crystal  space group  system  method  volume [Å³ per atom]
tetragonal ordered Al0.5In0.5N  P-4m2  ε_[100] = +1%, uniaxial  SOGGA11  13